Simulation summary

TmIr3B3 (P63/m) by DFT-PBE (remark: 4f moments left out) => net spin moment 0.00 μB/atom
K₂LiYBi₂ (Ibam) by r²SCAN+rVV10 => net spin moment 0.00 μB/atom
LiAuTe₂O₈ (C2/m), spin polarisation off by DFT-r2SCAN => formation enthalpy -0.89 eV atom⁻¹
calcium bromide iodide (I4/m) by r²SCAN+rVV10 => mean atomic volume 40.2 A^3/atom
CoAuCl₃ (R3̄c) by DFT-r2SCAN => net spin moment 0.00 μB/atom
LiNiAl₂ (Fm3̄m) by DFT-PBE => formation enthalpy -0.47 eV atom⁻¹
MgHf₂O₅ (C2/m) by DFT-HSE06 => formation enthalpy -3.29 eV atom⁻¹
Na₃Ni₂O₅ (P2₁/m) by r²SCAN+U => density ρ 4.30 g/cm^3, E_hull (compound itself excluded from the hull) 59 meV per atom, N(EF) 0.04 per eV per atom
Ra₃Dy₄O₉ (R32), gap: HSE06, wavelength: 589, thickness: 500 by an independent-particle absorption spectrum (PBE, shifted to HSE06's gap) (remark: 4f levels left out) => calculated absorption onset relative to the band gap 0.17 eV, variation of the optical absorption onset with polarisation 0.27 eV, α(589 nm) 0.00 per μm, photovoltaic efficiency limit for an absorber thickness of 500 nm 0.0 %, real part of the complex refractive index at 589 nm 2.05, optical birefringence at 589 nm 0.057
TiVO₄ (Pmc2₁) by r²SCAN+U => maximum on-site magnetic moment 0.72 Bohr magnetons, magnetic polarization J 0.00 T, energy of the lowest non-ferromagnetic order relative to the ferromagnetic state -4 meV per magnetic atom
NaAgO₂ (Cmcm) by DFT-r2SCAN => net spin moment 0.00 μB/atom
KAgTa₂O₆ (Fm3̄m), start: r²SCAN by GW (G₀W₀@r²SCAN) => calculated energy band gap 3.81 eV
CrCoB₂ (Pmc2₁) by DFT-PBE => B0 280 GPa
Fe₇NiN₂ (Fm3̄m) by DFT-r2SCAN => formation enthalpy -0.06 eV atom⁻¹
Y₄RhSi₃ (C2/m) by DFT-r2SCAN => net spin moment 0.10 μB/atom
BaC6 (P63/mmc) by r²SCAN+rVV10 => formation enthalpy -0.16 eV atom⁻¹